First-principles data

Within r2SCAN, Cr3WSi8 [No. 21] (remark: doubtful: the cell and its end members may not have kept one structure) is found to have an E_mix (ref. CrSi2 and WSi2, both Fddd) of 17.01 meV per atom.
CrWSi4 [No. 22] was studied in r2SCAN (remark: doubtful: the cell and its end members may not have kept one structure), where its E_mix (ref. CrSi2 and WSi2, both Fddd) equals 28.81 meV per atom.